Crystal & System & Method & Remark & one-third of the trace of the ¹⁷O hyperfine tensor [MHz] & Principal value of A(¹⁷O) with the smallest magnitude [MHz] & ¹⁷O HFC tensor principal value of intermediate magnitude [MHz] & Principal value of A(¹⁷O) with the largest magnitude [MHz] \\
\hline
low-density non-crystalline InGaZnO4 (mass density 5.24 g/cm³) & O atom (neighbours Zn at 1.93 Å (which has 4 O), Ga at 1.94 Å (3 O), In at 2.23 Å (5 O), In at 2.27 Å (6 O); 3.09 Å from the defect) at an O vacancy holding one H (charge 0; as H on metal; the missing O was bonded to 2 Ga and 1 Zn; nearest metals Ga at 1.8 Å, Ga at 2.0 Å, Zn at 2.3 Å, In at 3.4 Å and In at 3.9 Å) & r2SCAN meta-GGA & not checked against measurements; a learned potential made the glass; it may ionize in a larger cell; this form is never the stable one in HSE06 & -44.7 & -38.3 & -38.4 & -57.5 \\